Calculated properties

## vitreous ZrO₂, reaction Zr-O + CH3OH → Zr-OCH3 + H-O of one molecule with one Zr-O bond, at one 2.18 Å Zr–O bond chosen for a low-energy product, with the attacked Zr bonded to 6 O and the leaving O bonded to 4 Zr at 100°, 103° and 106° to the bond
r2SCAN+rVV10 results
remark: this method missed its lab check on reaction energies; a learned potential made the glass; other bonds change too; the search is unsure in glasses with a metal; the attacked bond doesn't fully break
Gibbs free energy of reaction at 25 °C with each gas at 1 bar: 0.27 eV
Gibbs free energy of reaction at 400 °C with each gas at 1 bar: 1.04 eV
Gibbs free energy of reaction at 900 °C with each gas at 1 bar: 2.03 eV

## vitreous GeO₂, reaction Ge-O + HBr → Ge-Br + H-O of one molecule with one Ge-O bond, one typical bond, r = 1.74 Å, θ(Ge–O–Ge) = 127°, nearest neighbors of attacked Ge: 4 O, of leaving O: 2 Ge
r2SCAN+rVV10 results
remark: this method missed its lab check on reaction energies; a learned potential made the glass; the attacked bond doesn't fully break
Gibbs free energy of reaction at 25 °C with each gas at 1 bar: 0.85 eV
Gibbs free energy of reaction at 400 °C with each gas at 1 bar: 1.44 eV
Gibbs free energy of reaction at 900 °C with each gas at 1 bar: 2.19 eV

## vitreous La₂Si₂O₇, reaction Si-O + HCl → Si-Cl + H-O of one molecule with one Si-O bond, one site chosen for a low-lying TS, bond length 1.6 Å, attacked Si neighbors: 4 O, leaving O neighbors: 1 Si + 2 La, angles to the bond: 95°, 116°
r2SCAN+rVV10 results
remark: this method missed its lab check on reaction energies; a learned potential made the glass; other bonds change too; the search is unsure in glasses with a metal; the molecule falls apart with no barrier; the attacked bond doesn't fully break
Gibbs free energy of reaction at 25 °C with each gas at 1 bar: 0.95 eV
Gibbs free energy of reaction at 400 °C with each gas at 1 bar: 1.56 eV
Gibbs free energy of reaction at 900 °C with each gas at 1 bar: 2.36 eV

## vitreous Si₄O₅N₂, reaction Si-N + HBr → Si-Br + H-N of one molecule with one Si-N bond, single representative site, d(Si–N) = 1.73 Å, attacked Si coordination: 3 O + 1 N, leaving N coordination: 3 Si, ∠Si–N–Si = 111° and 117° to the breaking bond
r2SCAN+rVV10 results
remark: this method missed its lab check on reaction energies; a learned potential made the glass; the attacked bond doesn't fully break
Gibbs free energy of reaction at 25 °C with each gas at 1 bar: 2.45 eV
Gibbs free energy of reaction at 400 °C with each gas at 1 bar: 3.06 eV
Gibbs free energy of reaction at 900 °C with each gas at 1 bar: 3.84 eV